Computed values

diffusion of the pair of substitutional Cu and a vacancy on Ni sites along the (011) twin boundary in MnP-type NiSi by PBEsol (remark: not checked against measurements) -> defect formation energy at the boundary minus that of the same defect in bulk NiSi -0.49 eV
amorphous Al2O3 on amorphous In3GaZn2O8, Al atom (bonded to 5 O at 1.85 to 1.91 Å; 2.4 Å from the defect's centre; 0.7 Å into the amorphous Al2O3 from the interface) at an O vacancy (charge +2; 0.4 Å into the amorphous Al2O3 from the interface) in a stack by HSE06 (remark: one small model of the interface; includes a wider rearrangement of the stack) -> q_IAO(Al) in the ground state 1.27 e
w-ZnS:Ca with Ca at 25% of cation sites, stress-free, one quasi-random Zn36Ca12S48 cell, uniform polarization reversal through the layered hexagonal structure by r2SCAN+rVV10 (remark: not checked against measurements) -> polarisation switching barrier 199.4 meV per formula unit, E_reversed − E_initial (dopants fixed in place) 7.1 meV per formula unit, ½ΔP on switching, c-axis component 53.7 μC/cm2
unpassivated Cu2O(111) surface, etch step *Cu + *OH + HBr(g) → *Cu-Br + H2O(g) (HBr turning OH into H2O; once the site has reacted with 1 HBr), 1.24 nm² cell by r2SCAN+rVV10 (remark: the saddle covers only a later part of the step; the surface is metastable, as it has a lower form; so low a frequency is only rough) -> TS imaginary frequency (lower bound) 69 1/cm
O vacancy in amorphous Sn–Zn–O with a cation ratio Sn:Zn of 1:1, mean over sites by r2SCAN + transition-state theory (remark: a learned potential made the glass; not checked against measurements) -> log10 k_hop(100 °C) in s⁻¹, minimum-E_m vacancy jump, vacancy charge +2 6.1, log10 k_hop(250 °C) in s⁻¹, minimum-E_m vacancy jump, vacancy charge +2 8.1, log10 k_hop(400 °C) in s⁻¹, minimum-E_m vacancy jump, vacancy charge +2 9.2
an adlayer of cod on Al/Cu-terminated θ-CuAl2(101), 1.41 nm² cell, cod: 1,5-cyclooctadiene by r2SCAN+rVV10//rev-vdW-DF2 (remark: not checked against measurements; at best metastable in rev-vdW-DF2; a forced packing, past saturation) -> average adsorption energy per adsorbate at a coverage of 4.3 nm⁻² (negative if bound) -0.10 eV
surface-hydroxylated m-HfO2(-111) (2.3 OH_t and 2.3 OH_br per nm²), C atom (in C8H20N2OTa; bonded to 3 H and C; C-C 1.53 Å; one of 3 alike) of the adsorbed product of the step O-Ta(NtBu)(NEt2)2* + H2O → O-Ta(NtBu)(NEt2)(OH)* + HNEt2 (earlier: Ta(NtBu)(NEt2)3 binds at O-H and loses NEt2 as HNEt2), coverage 0.76 per nm² by HSE06 ΔSCF on r2SCAN+rVV10 geometries (remark: its lab check passed, but had no case like this; the product may have lower forms) -> E_B(C 1s) (adsorbate-free surface E_vac = 0, calibrated to one experimental line) 289.54 eV
germanium-doped AlP (F-43m) with a dopant concentration of 3.8×10²⁰ atoms/cm³ (1.56% of the aluminum replaced), periodic array of neutral dopants, at the undoped r2SCAN lattice, no spin-orbit coupling by LAK on r2SCAN geometries (remark: not checked against measurements; dopant states pin the Fermi level, so the carrier count is an estimate) -> host-core-aligned shift of the valence band maximum (VBM) with doping -0.012 eV, remaining spectral weight at the top of the valence band 99 %, atom-projected weight of Ge at the valence band edge E_V 0.2 %, E_v(minority spin) − E_v(majority spin) 0.003 eV, doping-induced conduction band edge shift (aligned at the host cores) -0.018 eV, Bloch character retained by the conduction band edge 99 %
reaction Al(N(CH3)2)3* → Al(N(CH3)2)2* + N(CH3)2* on Al/Ni-terminated NiAl(110) precovered with 2.4 acac per nm², 1.64 nm² cell, acac: acetylacetonate by harmonic transition-state theory on rev-vdW-DF2 (remark: this method missed its lab check on clean surfaces' barriers; may be too fast, as any rise to the separated fragments isn't counted) -> log10 of the forward rate constant in s⁻¹ at 200 °C 3.9, log10 of the forward rate constant in s⁻¹ at 300 °C 5.5, log10 of the forward rate constant in s⁻¹ at 400 °C 6.6, log10(reaction probability per collision from the gas) at 300 °C, site blocking by the layer ignored -11.3
alpha-AlF3 (01-12) slab with one surplus AlF3 formula unit on the surface, reaction Al(PEt3)* + 3 F* → AlF3(PEt3)(g) at the added Al atom (originally bonded to 5 F), 1.92 nm² cell by ωB97M-V//r2SCAN+rVV10 (remark: not checked against measurements; a state may be metastable) -> desorption energy (E_des) of the etch product 2.80 eV
freestanding (110)-oriented tetragonal ZrO2 (P42/nmc) thin film with a thickness of 6 cation layers, indexed on a 3.6 × 3.6 × 5.2 Å cell, with 4 H2O taken up on each face per 26 Å² cell by r2SCAN+rVV10 (remark: this method missed its lab check; the bare film is only metastable) -> binding energy per adsorbed H2O relative to the pristine film (negative for favorable binding) -1.355 eV
a-InGaZnO (In:Ga:Zn = 3:1:2), O atom (bonded to 1 In and 3 Zn; 3.48 Å from the defect) at an O vacancy with one H 3.3 Å away (charge -1; as H on metal; the missing O was bonded to 3 In and 1 Zn; the metals nearest to the vacant site are In at 1.7 Å, In at 2.1 Å, In at 2.5 Å, In at 2.7 Å and Zn at 3.7 Å) by LAK on r2SCAN geometries (remark: such values missed their lab check; a learned potential made the glass; it may ionize in a larger cell; metals trap two of the electrons, and in HSE06 such forms are almost never as stable as charge +1) -> ¹⁷O quadrupolar coupling constant C_Q 2.37 MHz
amorphous InGaZnO4 surface model (OH coverage = 6.9 nm⁻²), band of the O-H stretch of weakly hydrogen-bonded OH bonded to Ga and W (one mode per cell) at the reacting site before the step O-H* + O-WF5* → (O)2WF4* + HF (earlier: WF6 binds at O-H and loses F as HF), 1.2 nm² cell by r2SCAN+rVV10 (remark: not checked against measurements; one small patch, and a learned potential made the glass) -> infrared intensity per cell for polarization perpendicular to the surface 84 km/mol
Mo2C (Pbcn), S_i defect, another low site, S takes a site of C and pushes that atom out, S next to 6 Mo and 1 C, host C displaced off the lattice sites, 0.47 Å from the nearest ideal C site by r2SCAN+rVV10 on rescaled r2SCAN geometries (remark: not checked against measurements; the lowest interstitial has a host atom off its site, which may take a high barrier to reach) -> site energy relative to the r2SCAN minimum, S surrounded by 6 Mo with displaced host C, ZPE-uncorrected 0.03 eV
[Zr(OH)4(H2O)2](aq) + C5H2F6O2 ⇌ [Zr(C5HF6O2)(OH)3(H2O)](aq) + 2 H2O, ligand, in any protonation state: hexafluoroacetylacetonate by ωB97M-V/SMD//B3LYP-D4 with 12 explicit outer waters (remark: not checked against measurements, and ωB97M-V/SMD's mean absolute error on binding constants is 2.5 log units) -> base-10 logarithm of the equilibrium constant at 25 °C 9.9, standard reaction Gibbs energy at 25 °C -56.4 kJ/mol
gas-phase dissociative electron attachment e⁻ + TeCl(NHtBu) → Te(NHtBu) + Cl⁻ by ωB97M-V//ωB97X-D3(BJ) (remark: not checked against measurements) -> thermochemical onset at 0 K -0.83 eV
MoP (P-6m2), Ni_P defect, rich limits set by the pure elements or spontaneous vacancies, ignoring other compounds by r2SCAN (remark: not checked against measurements) -> heat of solution of bulk nickel at the Mo-rich limit 1.29 eV, heat of solution of bulk nickel at the P-rich limit 2.70 eV
wet-etch step in which HF in water breaks the Sn-O bond of the SnO2 cluster model Sn(OH)3-OSn(OH)3, 1 further explicit water, etchant at 1 mol/L, a path on which the metal first binds the new group by r2SCAN-D4/SMD//B3LYP-D4 (remark: this method missed its lab check; includes the metal's uptake of water; the metal may hold too few waters; forms with a further bridge, which can be much lower, were left out) -> product-complex free energy at 25 °C, referenced to the free reactants -41.8 kJ/mol
IrSi (Pnma), Sb_Si defect, rich limits set by the pure elements or spontaneous vacancies, ignoring other compounds by PBEsol on r2SCAN geometries (remark: not checked against measurements) -> heat of solution of bulk antimony at the Ir-rich limit 0.08 eV, heat of solution of bulk antimony at the Si-rich limit 1.53 eV
a-SiO2 surface with an areal OH density of 4.1 × 10¹⁴ cm⁻², reaction O-Si(NCO)3* + H2O → O-Si(NCO)2(OH)* + HNCO (co-reactant's ligand exchange; following O-H* + Si(NCO)4 → O-Si(NCO)3* + HNCO; the grafted Si is bonded to one O of the surface), 1.45 nm² cell by r2SCAN+rVV10 (remark: not checked against measurements; one patch of a glass that a learned potential made) -> adsorption energy prior to reaction (negative values indicate binding) -0.58 eV, E_rxn (non-interacting reactants to non-interacting products) -0.22 eV, reaction energy ΔE from non-interacting reactants to adsorbed products, desorption not included -0.94 eV, desorption energy E_des of the gaseous product 0.71 eV
dimerized Ge(100)-(2×1) with one terminal Ge-F bond per dimer atom, etch step (*Ge)2(*GeF)GeF + H2O(g) + H2O(g) → (*Ge)2(*GeF)Ge(OH) + HF(g) + H2O(g) (H2O replacing F, with a second H2O as the proton's relay), 1.28 nm² cell by transition-state theory on RPBE//r2SCAN+rVV10 (remark: r2SCAN+rVV10 missed its lab check on barriers; the products lie above the transition state) -> log10 of the rate constant in s⁻¹ for reaction from the adsorbed state at 25 °C 9.6, log10 of the rate constant in s⁻¹ for reaction from the adsorbed state at 250 °C 10.5
zinc-blende ZnS (F-43m), N on S's site, net spin 1 μB at charge 0 and 0 μB at charge -1 by HSE06 (remark: one vibration describes it poorly; from an extrapolated curve; such barriers missed their lab check, and real ones can be far lower) -> classical activation energy for hole capture at charge -1, from the CC diagram 0.04 eV
Ti5Si3 (P6_3/mcm), Y_Si defect, rich limits set by the pure elements or spontaneous vacancies, ignoring other compounds by RPBE on r2SCAN geometries (remark: not checked against measurements) -> heat of solution of bulk yttrium at the Ti-rich limit 3.24 eV, heat of solution of bulk yttrium at the Si-rich limit 5.24 eV
(001)-oriented polar orthorhombic Hf0.5Zr0.5O2 film (space group Pca2_1) between two short-circuited RuAl(110) electrodes, 8 cation planes thick, ordered alloy, CsCl-type RuAl strained to fit the film, abrupt single-domain model, polarization counted from cubic fluorite, with 1/2 O removed and 1/2 N added for each outermost cation at its top interface, polarized toward the top interface, at the interface that the polarization points away from by r2SCAN+rVV10 (remark: not checked against measurements) -> interface distance d from the film's terminal cations to the electrode's first atomic layer 2.72 Å, Δz_buckling (first electrode layer) 0.27 Å, Q_Bader/A of the electrode's nearer half 3.96 e/nm², average net charge on the film's outermost oxygen atoms from Bader analysis -1.39 e, maximum height of the film's O atoms above its outermost cation plane 1.56 Å
N-on-O substitutional defect near the amorphous Al2O3/amorphous InGaZnO4 heterointerface, 6.5 Å into the amorphous InGaZnO4 from interface 1 by HSE06 (remark: one site in one model; the glass itself may hold the carrier; includes a wider rearrangement of the stack; an unsure charge correction; its depth differs with its charge; this method missed its lab check) -> Fermi level above the amorphous InGaZnO4 VBM at which charge states +5 and +3 have equal formation energy 2.17 eV, Fermi level above the amorphous InGaZnO4 VBM at which charge states +5 and +2 have equal formation energy 2.13 eV
polar Pca2₁ ZrO2 with cation-site fractions of 3.12% Si and 3.12% Ti, stress-free, one quasi-random Zr30SiTiO64 cell by r2SCAN+rVV10 (remark: not checked against measurements; the polar phase is strongly distorted) -> Hill bulk modulus, B_H 203 GPa, Hill-averaged shear modulus 78 GPa
the sublimation 1/2 In2(C12H27O4Si)2(Me)4(s) → InC14H33O4Si(g) (C12H27O4Si has SMILES CC(C)(C)O[Si]([O-])(OC(C)(C)C)OC(C)(C)C), molecular crystal, space group Pnn2, 2 formula units per primitive cell, hypothetical packing copied from the Al analogue by r2SCAN+rVV10//rev-vdW-DF2 (remark: the same calculation in rev-vdW-DF2 missed its lab check on differences between like compounds; the real compound may be bridged, and far less volatile) -> electronic sublimation energy (no vibrational corrections) 171.7 kJ/mol, Δ_subH at 298 K (approximated by static Δ_subE − 2RT) 166.8 kJ/mol
a shorted capacitor of wurtzite Al0.67Sc0.33N (0001) between Rh(111) electrodes, 8 cation planes thick, ordered alloy with zigzag chains of the rarer cation, fcc Rh strained to fit the film, abrupt single-domain model, polarized from bottom to top, with one N moved from the film's outermost layer into the electrode at the top interface, one per 83 Å², neutral cell, planes counted from the interface that the polarization points away from by r2SCAN+rVV10 (remark: not checked against measurements) -> average cation Bader charge in cation layer 1 2.21 e, average cation Bader charge in cation layer 2 2.23 e, average cation Bader charge in cation layer 3 2.23 e, average cation Bader charge in cation layer 4 2.23 e, average cation Bader charge in cation layer 5 2.23 e, average cation Bader charge in cation layer 6 2.22 e
tetragonal GeO2, Al_Ge-Al_Ge, charge 0, spin 1, about Cs symmetry, nucleus: O with 1 Ge at 1.97 Å and 2 Al at 1.98 to 2.02 Å, with the most spin by HSE06 -> isotropic ¹⁷O HFCC -27.1 MHz, A_dip(¹⁷O) (A∥ = A_iso + 2A_dip) -63.9 MHz, C_Q(¹⁷O) -12.7 MHz, η_Q 0.26, spin-up minus spin-down electron count in the atom's Voronoi cell 0.842 electrons, PAW-sphere s spin population of the atom 0.013 electrons
ZrB2 (P6/mmm), AlB2-type structure, in tension along [2-1-10], other stresses relaxed by r2SCAN (remark: past the first instability in r2SCAN) -> ΔV/V_0 at 12.5% tensile strain 9.0 %, ΔV/V_0 at 15% tensile strain 10.8 %, ΔV/V_0 at 17.5% tensile strain 12.7 %, ΔV/V_0 at 20% tensile strain 14.5 %, ΔV/V_0 at 22.5% tensile strain 16.3 %, ΔV/V_0 at 25% tensile strain 18.1 %
oxidation of SiH3-H at its Si-H bond by HCl-containing aqueous H2O2, 3 further explicit waters, etchant at 1 mol/L, its parts already together, one-step oxidation by ωB97M-V/C-PCM//B3LYP-D4 (remark: this method missed its lab check) -> ΔG_RC relative to isolated reactants (T = 25 °C) 31.3 kJ/mol, Gibbs free energy of activation from the separated reactants, Si–O and H–O forming, Si–H and O–O breaking, H transferred, T = 25 °C 151.6 kJ/mol, product-complex free energy at 25 °C, referenced to the free reactants -411.6 kJ/mol
a-InGaZnO (In:Ga:Zn = 2:3:1), O atom (bonded to 2 In and 2 Zn; 3.50 Å from the defect) at an O vacancy with one H 3.4 Å away (charge -1; as H on metal; the missing O was bonded to 2 In, 1 Ga and 1 Zn; the metals nearest to the vacant site are In at 1.5 Å, In at 1.8 Å, In at 2.6 Å, In at 2.8 Å and Ga at 3.4 Å) by HSE06 on r2SCAN geometries (remark: such values missed their lab check; a learned potential made the glass; metals trap two of the electrons, and in HSE06 such forms are almost never as stable as charge +1; the sign means little, as η is near 1) -> ¹⁷O quadrupolar coupling constant C_Q 1.47 MHz